compound & symmetry & system & expt. & method & remark & result \\
\hline
Mo4UAl3O20 & P1, no. 1 & - & - & r2SCAN+U & - & calculated density 4.07 g/cm^3; energy relative to competing phases 109 meV/atom \\
LaBa3BC25F5 & P3, no. 143 & - & - & DFT (r2SCAN) & - & formation energy per atom -0.93 eV/atom \\
SmTlSe2 & R-3m, no. 166 & - & SmTlSe2 (monoclinic): density 6.94 g/cm³ (X-ray) & DFT (r2SCAN) & - & calculated density 7.04 g/cm^3; energy relative to competing phases -62 meV/atom \\
Ca15PoS14 & Immm, no. 71 & - & - & DFT (r2SCAN) & - & mean atomic volume 23.8 Å³ per atom \\
BeNi2Co3Ge3 & P3m1, no. 156 & - & - & DFT (r2SCAN) & - & formation energy per atom -0.05 eV/atom \\
W4Re4Si16H & Pmm2 & no spin & - & DFT (r2SCAN) & - & formation energy per atom -0.15 eV/atom \\
Sc2ON & I4_1/amd, no. 141 & - & - & DFT (PBEsol) & - & compression modulus 203 GPa \\
kesterite-type ZnCu2SiTe4 & - & - & ZnCu2SiTe4 (stannite, I-42m): density 5.77 g/cm³ (300 K, X-ray) & r2SCAN+rVV10 & - & calculated density 5.80 g/cm^3; cohesive energy 3.31 eV/atom \\
Sc2Ge2O7 (001) surface & P4_12_12, no. 92 & - & - & DFT (r2SCAN) & may be polar & surface formation energy 1.61 J m-2 \\
ordered MgTe0.75S0.25 & Pmm2, no. 25 & - & - & HSEsol & - & net magnetization 0.00 μB/atom \\
Zr2(CN2)N2 & Immm & interstitial He & - & DFT (r2SCAN) & - & binding energy Eb of one inserted He atom -0.06 eV; excess volume of the cell with one added He atom over the pristine cell 0.4 Å3; net cell magnetic moment change ΔM for one added He atom 0.00 μ_B \\
Hf26O49Se3 & P1, no. 1 & - & - & DFT (r2SCAN) & - & compression modulus 175 GPa \\